DFT results

KRbMnF5 (space group Pmmm) by DFT (PBEsol) (remark: doubtful: the cell and its end members may not have kept one structure) => energy relative to the composition-weighted average of Rb2MnF5 and K2MnF5 in their P4/mmm forms 0.315 meV/atom